According to rev-vdW-DF2, a sheet of BN (Fmm2) (4 layers) has a cleavage energy of 0.37 J m-2. At the PET-OMat-S+D3(BJ) (machine-learned potential) level, an ultrathin sheet of monoclinic Br$_{6}$Mg$_{2}$Sn (C2/m) (1-layer slab) shows a cleavage energy of 0.19 J m-2. According to PET-MAD-S 1.6+D3(BJ) (machine-learned potential), an ultrathin sheet of monoclinic HfSe$_{4}$Sn (C2/m) (thickness of 2 layers) has a cleavage energy of 0.32 J m-2. At the MACE-MPA-0+D3(BJ) (machine-learned potential) level, an ultrathin sheet of monoclinic ordered W$_{0.5}$Mo$_{0.5}$S$_{2}$ (Pm) (1-layer slab) shows a cleavage energy of 0.52 J m-2. According to MACE-MPA-0+D3(BJ) (machine-learned potential), a sheet of K2Pb3C3O9F2 (P63/mmc) (1 layer) has a cleavage energy of 0.40 J m-2. At the LDA level, an ultrathin sheet of 3R-MoSSe (thickness of 2 layers) shows a cleavage energy of 0.36 J m-2. At the rev-vdW-DF2 level, an ultrathin sheet of monoclinic Hf$_{2}$S$_{3}$Te$_{3}$V (Cm) (1-layer slab) (remark: doubtful) shows a cleavage energy of 0.36 J m-2. According to LDA, an ultrathin sheet of α-OSn (P4/nmm) (1-layer slab) has a cleavage energy of 0.50 J m-2. At the rev-vdW-DF2 level, an ultrathin sheet of orthorhombic NbS$_{4}$W (Pmma) (thickness of 2 layers) shows a cleavage energy of 0.42 J m-2. At the MACE-MPA-0+D3(BJ) (machine-learned potential) level, a two-dimensional structure of VReS₃Te (Pmn2₁, #31) (2L) shows a cleavage energy of 0.57 J m-2. At the PBE+D3(BJ) level, an ultrathin sheet of monoclinic MoNbS$_{6}$W (Cm) (thickness of 2 layers) shows a cleavage energy of 0.63 J m-2. According to r²SCAN+D3(BJ), an ultrathin sheet of monoclinic ordered SnS$_{1.5}$Se$_{0.5}$ (Cm) (thickness of 2 layers) has a cleavage energy of 0.29 J m-2. According to r²SCAN+D3(BJ), a sheet of Sb3GaSeS3Te2 (Cm) (1 layer) has a cleavage energy of 0.32 J m-2. According to LDA, a sheet of 2H-MoTe2 (P63/mmc) (2 layers) has a cleavage energy of 0.24 J m-2. According to PBE+D3(BJ), a sheet of InGaSe2 (R3m) (2 layers) has a cleavage energy of 0.31 J m-2. At the PBE+D3(BJ) level, an ultrathin sheet of monoclinic Hf$_{3}$S$_{5}$Te (Cm) (1-layer slab) shows a cleavage energy of 0.37 J m-2. At the rev-vdW-DF2 level, an ultrathin sheet of rhombohedral C (R-3m) (thickness of 3 layers) shows a cleavage energy of 0.34 J m-2. At the PBE+D3(BJ) level, an ultrathin sheet of trigonal ordered GaTe$_{0.5}$Se$_{0.5}$ (P-3m1) (thickness of 2 layers) shows a cleavage energy of 0.35 J m-2. According to PBE+D3(BJ), a sheet of WSSe (R3m) (4 layers) has a cleavage energy of 0.67 J m-2. At the r²SCAN+D3(BJ) level, an ultrathin sheet of monoclinic ordered InSe$_{0.75}$S$_{0.25}$ (C2/m) (thickness of 2 layers) shows a cleavage energy of 0.26 J m-2. At the CHGNet 0.3.0+D3(BJ) (machine-learned potential) level, a sheet of 1T-HfSe2 (P-3m1) (2 layers) shows a cleavage energy of 0.46 J m-2. At the rev-vdW-DF2 level, an ultrathin sheet of monoclinic ordered GeS$_{0.5}$Se$_{0.5}$ (P2$_{1}$/m) (thickness of 2 layers) (remark: doubtful) shows a cleavage energy of 0.51 J m-2. At the LDA level, an ultrathin sheet of monoclinic I$_{2}$O$_{6}$S (C2/c) (thickness of 2 layers) shows a cleavage energy of 0.33 J m-2. According to MACE-MPA-0+D3(BJ) (machine-learned potential), an ultrathin sheet of monoclinic MoS$_{6}$Se$_{2}$W$_{3}$ (Cm) (1-layer slab) has a cleavage energy of 0.51 J m-2. At the MACE-MPA-0+D3(BJ) (machine-learned potential) level, an ultrathin sheet of trigonal ordered InSe$_{0.5}$S$_{0.5}$ (P3m1) (1-layer slab) shows a cleavage energy of 0.29 J m-2. At the PET-MAD-S 1.6+D3(BJ) (machine-learned potential) level, an ultrathin sheet of β-InSe (thickness of 3 layers) shows a cleavage energy of 0.30 J m-2. At the PBE+D3(BJ) level, an ultrathin sheet of 3R-S$_{2}$W (thickness of 5 layers) shows a cleavage energy of 0.58 J m-2. According to PBE+D3(BJ), an ultrathin sheet of triclinic BrMoTe$_{4}$ (P-1) (1-layer slab) has a cleavage energy of 0.41 J m-2. At the rVV10 level, an ultrathin sheet of rhombohedral Bi$_{2}$GeTe$_{4}$ (R3m) (thickness of 2 layers) shows a cleavage energy of 0.50 J m-2. According to PBE+D3(BJ), an ultrathin sheet of rhombohedral HfI$_{2}$N$_{2}$Zr (R3m) (thickness of 2 layers) has a cleavage energy of 0.36 J m-2. At the MACE-MPA-0+D3(BJ) (machine-learned potential) level, a sheet of Sb2Te3 (R-3m) (3 layers) shows a cleavage energy of 0.51 J m-2. According to PBE+D3(BJ), an ultrathin sheet of orthorhombic GeHg$_{2}$O$_{4}$ (Fddd) (thickness of 2 layers) (remark: doubtful) has a cleavage energy of 0.62 J m-2.